Simulation summary

Formula  Symmetry  Case  Method  Remark  Result
cubic PdMg2  Fd-3m  cell and coordinates from the r²SCAN meta-GGA  LAK + Boltzmann transport with a constant relaxation time  the same calculation in r2SCAN missed its lab check on Hall coefficients for a constant mean free path  low-field ordinary Hall constant at 295 K (positive if hole-like) -1.78 ×10⁻¹⁰ m³/C
cubic SiC  F-43m  shear plane (001), shear direction [110], remaining stresses zero  DFT-r2SCAN  this method missed its lab check  τ_ideal (true shear stress, first peak) 50.1 GPa; normalized ideal shear strength τ_max/G 0.191
gaseous SiMe2(nBu)  -  name: butyldimethylsilicon  binary-encounter-Bethe (BEB) theory on Hartree-Fock orbitals with an ωB97M-V threshold  this method missed its lab check  maximum total ionisation cross section by electron impact 20.1 Å²
amorphous InGaO_x (In/Ga = 3/1)  -  In atom (bonded to 6 O; to 7 O without the defect; 2.74 Å from the defect) at an O vacancy holding one H (charge +1; as H on metal; the missing O was bonded to 4 In; nearest metals In at 2.2 Å, In at 2.4 Å, In at 2.6 Å, In at 2.7 Å and Ga at 2.9 Å)  DFT-r2SCAN  such values missed their lab check, which had only other elements; a learned potential made the glass  ¹¹⁵In quadrupolar coupling constant C_Q 166 MHz; quadrupolar asymmetry parameter ηQ 0.40